First-principles data

Within r2SCAN+D3(BJ)-ATM, a Sn_Bi center (site 2 of 2) in rhombohedral BaBiO3 (R3, No. 146) (substitution level 1/8) is found to have a M_tot per cell of 1 μB and a largest single-site spin moment (m_max) of 0.145 μB.
Within r²SCAN, a Sb_Ti center in lithium niobate-type MgTiO3 (substitution level 1/8) is found to have a M_tot per cell of 0.926 μB and a largest single-site spin moment (m_max) of 0.164 μB.
Si substituting for B in Be2BO3F (R-3c) (1 in 6) was studied in r²SCAN, where its M_tot per cell equals 1 μB and its largest single-site spin moment (m_max) equals 0.134 μB.
Within r²SCAN, a Sb_Ag center in trigonal AgAlS2 (P3m1, No. 156) (substitution level 1/9) is found to have a M_tot per cell of 2 μB and a largest single-site spin moment (m_max) of 0.394 μB.
Pb substituting for Al in zinc-blende AlAs (F-43m) (1 in 27) was studied in r2SCAN+rVV10 (remark: doubtful), where its M_tot per cell equals 0.250 μB and its largest single-site spin moment (m_max) equals 0.026 μB.
Fe substituting for Ru in BaRuO3 (P63mc) (16.7% Fe) was studied in HSE, where its M_tot per cell equals 0.000 μB.
Within r²SCAN, a Se_i⁰ center in cubic Y2MnSe4 (Fd-3m, No. 227) (cell size N_atoms = 28) is found to have a M_tot per cell of 20 μB and a largest single-site spin moment (m_max) of 4.504 μB.
Within PBEsol+D3(BJ), Br substituting for Se (site 4 of 4) in AlSe (P63mc) (1 in 24) (remark: doubtful) is found to have a M_tot per cell of 0.374 μB and a largest single-site spin moment (m_max) of 0.015 μB.
A N_O center (site 2 of 3) in monoclinic BaHfAs2O8 (C2/m, No. 12) (substitution level 1/24) was studied in r²SCAN, where its M_tot per cell equals 1 μB.
Within r2SCAN+rVV10, a P_i⁰ center in orthorhombic In7N2PAs4 (Imm2, No. 44) (cell size N_atoms = 28) is found to have a M_tot per cell of 0.965 μB and a largest single-site spin moment (m_max) of 0.143 μB.
Within r²SCAN, a Fe_Zn center (site 1 of 3) in monoclinic Hg2Zn3Se3Te2 (Cm, No. 8) (substitution level 1/9) is found to have a M_tot per cell of 4 μB and a largest single-site spin moment (m_max) of 3.374 μB.
Within r²SCAN, an In_Si center in cubic TiIrCoSi (F-43m, No. 216) (substitution level 1/8) (remark: not the ground state) is found to have a M_tot per cell of 15 μB and a largest single-site spin moment (m_max) of 1.614 μB.
Re substituting for W in wolframite-type MgWO4 (P2/c) (1 in 4) was studied in r2SCAN+D3(BJ), where its M_tot per cell equals 1 μB.
Within HSE, Bi substituting for S (next to 4 Cd) in Cd5HgS6 (P2) (1 in 12) (remark: doubtful) is found to have a M_tot per cell of 1 μB and a largest single-site spin moment (m_max) of 0.339 μB.
Within GGA-PBEsol, Co substituting for Fe in CsFeF4 (Pbcm) (25% Co) (remark: not the ground state; doubtful: the moment doesn't fit the electron count, so bands are partly filled on this k-mesh) is found to have a M_tot per cell of 18.65 μB and a largest single-site spin moment (m_max) of 3.968 μB.
A Vac_Ti⁰ center (5-fold site) in monoclinic Ti3SiO8 (Cm, No. 8) (cell size N_atoms = 36) was studied in r²SCAN, where its M_tot per cell equals 4 μB and its largest single-site spin moment (m_max) equals 1.414 μB.
Within PBEsol+U, an O_i⁰ center in monoclinic Sr2CuP2O8 (C2/m, No. 12) (cell size N_atoms = 26) (remark: not the ground state; doubtful: the run may have ended in a false, metastable or unconverged electronic or spin state) is found to have a M_tot per cell of 0.000 μB and a largest single-site spin moment (m_max) of 0.000 μB.
Within GGA-PBEsol, a Vac_Rb⁰ center in monoclinic Rb2CN2 (C2/m, No. 12) (cell size N_atoms = 35) is found to have a M_tot per cell of 1 μB and a largest single-site spin moment (m_max) of 0.043 μB.
A Co_Si center (site 1 of 2) in β-FeSi2 (substitution level 1/16) was studied in vdW-DF2, where its M_tot per cell equals 2.999 μB and its largest single-site spin moment (m_max) equals 1.289 μB.
A Ta_Ti center in monoclinic ZrTiSi2O8 (Cm, No. 8) (substitution level 1/4) was studied in GGA-PBEsol, where its M_tot per cell equals 1 μB and its largest single-site spin moment (m_max) equals 0.286 μB.
Within GGA-PBEsol, a N_O center (site 3 of 4) in monoclinic CuInW2O8 (P2, No. 3) (substitution level 1/16) is found to have a M_tot per cell of 1 μB and a largest single-site spin moment (m_max) of 0.403 μB.
Within HSE, a Pb_Ta center in double perovskite Sr2AlTaO6 (substitution level 1/4) (remark: doubtful) is found to have a M_tot per cell of 1 μB.
A Cu_i⁰ center in monoclinic CuZnP2O7 (C2, No. 5) (cell size N_atoms = 33) was studied in AM05, where its M_tot per cell equals 2 μB and its largest single-site spin moment (m_max) equals 0.450 μB.
Within GGA-PBEsol, a Vac_K⁰ center in orthorhombic KAuO2 (Cmcm, No. 63) (cell size N_atoms = 48) (remark: doubtful: the moment doesn't fit the electron count, so bands are partly filled on this k-mesh) is found to have a M_tot per cell of 0.775 μB and a largest single-site spin moment (m_max) of 0.030 μB.
Within rMS-RPBEl, a Vac_Tl⁰ center in tetragonal Rb4TlF5 (I4, No. 79) (cell size N_atoms = 40) is found to have a M_tot per cell of 1.001 μB and a largest single-site spin moment (m_max) of 0.402 μB.
Within rVV10, a Rh_W center in scheelite-type CaWO4 (12.5% Rh-doped) is found to have a M_tot per cell of 1.004 μB and a largest single-site spin moment (m_max) of 0.408 μB.
Cd substituting for Mn in Sr3MnN3 (Cmcm) (1 in 4) was studied in HSE, where its M_tot per cell equals 3 μB and its largest single-site spin moment (m_max) equals 1.842 μB.
A Ta_Al center in 413 MAX phase Ti4AlN3 (25% Ta-doped) was studied in r2SCAN+D3(BJ)-ATM (remark: doubtful: the moment doesn't fit the electron count, so bands are partly filled on this k-mesh), where its M_tot per cell equals 1.009 μB and its largest single-site spin moment (m_max) equals 0.192 μB.
Within r²SCAN, a Vac_Sr⁰ center in rhombohedral Sr2TlSbO6 (R-3, No. 148) (cell size N_atoms = 30) is found to have a M_tot per cell of 2 μB and a largest single-site spin moment (m_max) of 0.332 μB.
A Sc_Cu center in orthorhombic MgCu2SiS4 (Pmn2_1, No. 31) (substitution level 1/8) was studied in GGA-PBEsol (remark: doubtful: the moment doesn't fit the electron count, so bands are partly filled on this k-mesh), where its M_tot per cell equals 1.638 μB and its largest single-site spin moment (m_max) equals 0.512 μB.
Within r2SCAN+rVV10, a Ge_Sb center in monoclinic LiTl2SbCl6 (C2/m, No. 12) (substitution level 1/4) is found to have a M_tot per cell of 1 μB and a largest single-site spin moment (m_max) of 0.285 μB.
A P_Se center (site 2 of 4) in trigonal In5Ga3Te4Se4 (P3m1, No. 156) (substitution level 1/12) was studied in HSE06+D3(BJ), where its M_tot per cell equals 1 μB and its largest single-site spin moment (m_max) equals 0.294 μB.